Task: estimate the harmonic transition-state theory on RPBE//rev-vdW-DF2 result for the reaction SiI4* → SiI3* + I* on Si-terminated tetragonal MoSi2(112) (remark: the saddle is mainly another motion than the bond's breaking).
Answer: log10 of the backward rate constant in s⁻¹ (300 °C, per site at unit coverages) 2.0 and log10 of the reaction probability per collision from the gas (300 °C) -3.4

Task: estimate the DFT (PBEsol) result for the Ruddlesden-Popper phase Ba3Zr2O7 ((001) film at +2% biaxial strain, space group Cmcm, the ideal Ruddlesden-Popper cell's axes a ≤ b) (remark: not checked against measurements).
Answer: lattice constant a 4.265 Å, lattice constant b 4.265 Å, lattice constant c 21.354 Å, volume per formula unit 194.25 Å³ and mean bond angle at the anions that join octahedra 173.8 degrees